Simulation summary

According to r2SCAN, an N dangling bond (backed by two Si) with added H near the interface of SiO2 on Si3N4 (model 2) (2.9 Å into the amorphous Si3N4 from interface 2) (remark: one site in one model; a lower structure may be missing; not checked against measurements) has a passivation reaction energy referenced to H2 molecules, with the Fermi level at mid-gap of amorphous Si3N4 (negative = exothermic) of -1.48 eV. At the HISS level, a Ge vacancy with added 2 H near the interface of pseudomorphic Si0.5Ge0.5 on Si(001) (3.5 Å into the Si0.5Ge0.5 from interface 1) (remark: one site in one model; not checked against measurements) shows an E_pass (vs. H2 molecules, EF at Si0.5Ge0.5 midgap, exothermic if negative) of -1.76 eV. According to r2SCAN, As on Ga's site with added H near the interface of Al2O3 on As-terminated In0.5Ga0.5As(001) (2.3 Å into the In0.5Ga0.5As from interface 1, the upper As-terminated (001) face of In0.5Ga0.5As against Al2O3) (remark: one site in one model; not checked against measurements) has an E_pass (vs. H2 molecules, EF at In0.5Ga0.5As midgap, exothermic if negative) of -0.12 eV. At the HSE06 level, a near-interface N–H complex (N on the Si site) in Si2N2O/Si(001) (3.9 Å into the Si from interface 1) (remark: one site in one model; an unsure charge correction; not checked against measurements) shows an energy change on passivation, with atoms exchanged with H2 molecules and the Fermi level at the centre of the silicon band gap (negative if energy is released) of -2.01 eV. At the r2SCAN level, substitutional carbon (C_O) with additional hydrogen near the a-Al2O3/a-InGa3Zn2O8 heterointerface (1.8 Å into the amorphous InGa3Zn2O8 from interface 1) (remark: one site in one model; includes a wider rearrangement of the stack; an unsure charge correction; its depth differs with its charge; the passivant doesn't stay bonded at the defect; not checked against measurements) shows a passivation reaction energy referenced to H2 molecules, with the Fermi level at mid-gap of amorphous InGa3Zn2O8 (negative = exothermic) of -0.69 eV. At the r2SCAN level, an O vacancy with added H near the interface of SiO2 on the polar faces of GaN (1.4 Å into the amorphous SiO2 from interface 2, the N face, (000-1), of GaN against SiO2) (remark: one site in one model; includes a wider rearrangement of the stack; the passivant doesn't stay bonded at the defect; a nearby site is lower; a lower state of another sort isn't counted; not checked against measurements) shows an E_pass (vs. H2 molecules, EF at GaN midgap, exothermic if negative) of 0.36 eV. According to HSE06, Al on Ga's site with added H near the interface of amorphous Al2O3 on β-Ga2O3(-201) (2.3 Å into the β-Ga2O3 from interface 1) (remark: one site in one model; its depth differs with its charge; not checked against measurements) has a passivation reaction energy (negative if exothermic) exchanging atoms with H2 molecules (Fermi level at mid-gap of β-Ga2O3) of -0.99 eV.